r2SCAN ΔSCF on r2SCAN+rVV10 geometries predicts that a P atom (in Cl2P; bonded to 2 Cl, and to Ge of the surface) of reacted PCl3 (split into Cl2P (on Ge) and Cl (on Ge)) on bare Ge(100) in the p(2×2) buckled-dimer reconstruction (surface coverage 0.78 nm⁻²) (remark: its lab check passed, but had no case like this; other products may be lower; less sure, as electrons probably drifted into a level that the hole pulls down) has a P 2p3/2 binding energy (referenced to the vacuum level of the adsorbate-free surface, calibrated to one measured line) of 136.09 eV.